{"compound": "electron-induced heterolytic cleavage of gas-phase WH into the W cation and the H anion", "method": "B2GP-PLYP-D3(BJ)//ωB97X-D3(BJ)", "remark": "not checked against measurements; includes a large, rough spin-orbit shift", "thermochemical onset at 0 K [eV]": 9.87}
{"compound": "GaClI⁻ + Cl dissociation channel of electron attachment to an isolated GaCl2I molecule", "method": "PBE0-D3(BJ)//ωB97X-D3(BJ)", "remark": "not checked against measurements", "thermochemical onset at 0 K [eV]": 0.94}
{"compound": "loss of F⁻ from LaF3 on gas-phase electron attachment to leave neutral LaF2", "method": "CCSD(T)//ωB97X-D3(BJ)", "remark": "not checked against measurements", "thermochemical onset at 0 K [eV]": 3.32}
{"compound": "gas-phase ion-pair formation e⁻ + Ir(CO)(CNMe) → Ir(CNMe)⁻ + CO⁺ + e⁻", "system": "CNMe: methyl isocyanide", "method": "PBE0-D3(BJ)//ωB97X-D3(BJ)", "remark": "not checked against measurements; includes a large, rough spin-orbit shift", "thermochemical onset at 0 K [eV]": 15.61}
{"compound": "InH + F⁺ + 2e⁻ channel in the electron ionization of gas-phase InHF", "method": "PBE0-D3(BJ)//ωB97X-D3(BJ)", "remark": "not checked against measurements", "thermochemical onset at 0 K [eV]": 20.99}
{"compound": "gas-phase dissociative electron attachment e⁻ + AsH2(SMe) → AsH(SMe) + H⁻", "method": "r2SCAN-D4//ωB97X-D3(BJ)", "remark": "not checked against measurements", "thermochemical onset at 0 K [eV]": 2.05}
{"compound": "the gas-phase ion-pair formation e⁻ + ZnMe(NSi2H6) → Zn(NSi2H6)⁻ + CH3⁺ + e⁻", "method": "CCSD(T)//ωB97X-D3(BJ)", "remark": "not checked against measurements", "thermochemical onset at 0 K [eV]": 11.04}
{"compound": "the gas-phase dissociative ionization e⁻ + HfOF2 → HfF2⁺ + O + 2 e⁻", "method": "ωB97M-V//ωB97X-D3(BJ)", "remark": "not checked against measurements", "thermochemical onset at 0 K [eV]": 14.50}
{"compound": "gas-phase dissociative ionization e⁻ + Al(iPr)Cl → AlCl⁺ + iPr + 2 e⁻", "method": "B2GP-PLYP-D3(BJ)//ωB97X-D3(BJ)", "remark": "not checked against measurements", "thermochemical onset at 0 K [eV]": 10.19}
{"compound": "gas-phase ion-pair formation e⁻ + C2HF3 → CF2=CH⁺ + F⁻ + e⁻", "system": "parent molecule: trifluoroethylene", "method": "B2GP-PLYP-D3(BJ)//ωB97X-D3(BJ)", "remark": "not checked against measurements; a ground state's spin is unsure", "thermochemical onset at 0 K [eV]": 11.90}
{"compound": "gas-phase dissociative ionization e⁻ + HfCp2Me → HfCpMe + Cp⁺ + 2 e⁻", "method": "r2SCAN-D4//ωB97X-D3(BJ)", "remark": "not checked against measurements", "thermochemical onset at 0 K [eV]": 12.84}
{"compound": "the gas-phase dissociative ionization e⁻ + IrH2Cl2 → IrHCl2 + H⁺ + 2 e⁻", "method": "ωB97M-V//ωB97X-D3(BJ)", "remark": "not checked against measurements", "thermochemical onset at 0 K [eV]": 16.16}
{"compound": "OH⁻ formation from InF(OH) by gas-phase DEA with loss of neutral InF", "method": "CCSD(T)//ωB97X-D3(BJ)", "remark": "not checked against measurements", "thermochemical onset at 0 K [eV]": -0.31}
{"compound": "CHF2⁺ + CF2 + 2e⁻ channel in electron ionization of gas-phase CHF2CF2", "system": "parent molecule: 1,1,2,2-tetrafluoroethyl radical", "method": "CCSD(T)//ωB97X-D3(BJ)", "remark": "not checked against measurements", "thermochemical onset at 0 K [eV]": 10.94}
{"compound": "gas-phase dissociative ionization e⁻ + HiPr-amd → iPr-amd⁺ (rearranged) + H + 2 e⁻", "system": "parent molecule: N,N'-diisopropylacetamidine", "method": "B2GP-PLYP-D3(BJ)//ωB97X-D3(BJ)", "remark": "this method's mean absolute error is over its lab check's limit", "thermochemical onset at 0 K [eV]": 9.48}
{"compound": "gas-phase dissociative electron attachment e⁻ + SiMe2(SMe) → SiMe(SMe) + CH3⁻", "method": "r2SCAN-D4//ωB97X-D3(BJ)", "remark": "not checked against measurements", "thermochemical onset at 0 K [eV]": 2.33}